[r2SCAN meta-GGA] SiO2 in P41212, α-cristobalite structure, in tension along [100], other stresses relaxed: strain energy (at 17.5% tensile strain) = 116.7 meV/atom, strain energy (at 20% tensile strain) = 162.9 meV/atom, strain energy (at 22.5% tensile strain) = 216.8 meV/atom, strain energy (at 25% tensile strain) = 278.1 meV/atom, strain energy (at 27.5% tensile strain) = 346.3 meV/atom, strain energy (at 30% tensile strain) = 421.1 meV/atom